Simulation summary

Crystal & System & Theory & Remark & Smallest-magnitude principal value of the ²⁹Si hyperfine tensor [MHz] & ²⁹Si A-tensor principal component of second-largest magnitude [MHz] & ²⁹Si A-tensor eigenvalue of greatest magnitude [MHz] \\
\hline
elemental silicon-I & O–Pt defect pair (Oᵢ–Pt_Si), charge +1, spin 1/2, about Cs symmetry, nucleus: Si with 1 Pt at 2.33 Å and 3 Si at 2.35 to 2.37 Å, 2.33 Å from the atom with the most spin & HSE & probably depends on the cell's size; the isotropic part lacks core polarization & -6.07 & -6.88 & -53.2 \\